Calculated properties

When I migration from CuI* onto adsorbed Al(N(CH3)2)3, leaving Al(N(CH3)2)3I* and Cu*, at the Al/Cu-terminated η2-CuAl(001) surface with axes b < c < a is calculated with harmonic transition-state theory on rev-vdW-DF2 (remark: this method missed its lab check on barriers; the barrier may be too low, as DFT didn't follow the whole path), the log10 of the forward rate constant in s⁻¹ (200 °C, per site at unit coverages) is -1.1, the log10 of the forward rate constant in s⁻¹ (300 °C, per site at unit coverages) is 1.2, the log10 of the forward rate constant in s⁻¹ (400 °C, per site at unit coverages) is 2.8 and the log10 of the backward rate constant in s⁻¹ (300 °C, per site at unit coverages) is 6.9.
We ran harmonic transition-state theory on rev-vdW-DF2 on the elementary step SiHCl3* → SiHCl2* + Cl* on Si-terminated WSi2(112) (tetragonal phase) at an initial Cl* coverage of 8.0 nm⁻² (1.24 nm² surface supercell) (remark: this method missed its lab check on clean surfaces' barriers; the surface itself rearranges; the layer rearranges into a lower form than its reference; the layer has a lower arrangement that the search missed; counts from the reactant's rearranged layer; the top may be too high, as its layer is in a higher form than the reactant's; may include a further rebuilding of the surface) and found that its log10 of the forward rate constant in s⁻¹ (200 °C) is -27.0, its log10 of the forward rate constant in s⁻¹ (300 °C) is -20.2 and its log10 of the forward rate constant in s⁻¹ (400 °C) is -15.4.
We ran r²SCAN on an added Ag atom in a-Zn2SiO4 (charge state q = -1, lowest-energy site per supercell, averaged over supercells) (remark: a learned potential made the glass) and found that its Bader charge of Ag is 0.16 e and its net spin moment is 0.0 μB.
We ran TASK on r2SCAN geometries on SrTiO3 in the cubic Pm-3m structure with 3.7% of the Ti atoms replaced by Nb (6.2×10²⁰ cm⁻³) (periodically doped with neutral impurities, r2SCAN cell parameters from before doping, excluding SOC) (remark: not checked against measurements; forms that distort the whole host were lower) and found that its shift on doping of the lowest level into which the valence band edge splits is -0.144 eV, its spectral weight of the lowest level into which the valence band edge splits is 11 %, its shift on doping of the second-lowest level into which the valence band edge splits is -0.035 eV and its spectral weight of the second-lowest level into which the valence band edge splits is 89 %.
We ran r2SCAN on HSE06 geometries on the complex formed by a substitutional Sn impurity at the Ga site and a vacancy on the Ga sublattice in GaAs (gallium monoarsenide) (charge -1, spin 1/2, about C1 symmetry, nucleus: Ga with 4 As at 2.45 to 2.48 Å, 2.45 Å from the atom with the most spin) (remark: probably depends on the cell's size; sensitive to the k-mesh; the isotropic part lacks core polarization; in a test radical the isotropic part was over 25% off the all-electron value) and found that its isotropic ⁶⁹Ga hyperfine coupling a is -31.3 MHz and its axial ⁶⁹Ga hyperfine coupling b (A∥ = a + 2b) is 2.49 MHz.
When an antipolar o-Hf0.5Zr0.5O2 (001) film (Pbca, freestanding, 6 cation layers thick) (indices based on a 10.0 × 5.2 × 5.1 Å cell, Hf/Zr alternating planes, bare surfaces, 1 Sr at Hf sites with 1 V_O per 53 Å² cell, dopants in the central layers) is calculated with r2SCAN+rVV10 (remark: not checked against measurements; the doped film is only metastable; includes a rearrangement of a face), the solution energy (taking up rock-salt SrO and giving off monoclinic HfO2) is 1.118 eV per Sr and the magnitude of the change on doping in the vacuum-level step is 0.26 eV.
When hafnium diffusion in bulk face-centered cubic copper is calculated with GGA-PBEsol (remark: the same calculation in r2SCAN missed its lab check), the activation energy including any defect formation is 1.75 eV.
When an O atom (bonded to 3 Ga; 3.71 Å from the defect) at interstitial H (charge -1; as a hydroxyl; nearest metals Ga at 2.5 Å, Ga at 2.5 Å, Ga at 2.7 Å, Ga at 3.2 Å and Ga at 3.2 Å) in Ga2O3 with an amorphous structure is calculated with HSE06 on r2SCAN geometries (remark: such values missed their lab check; a learned potential made the glass; metals trap two of the electrons), the quadrupole coupling C_Q of ¹⁷O is 5.94 MHz.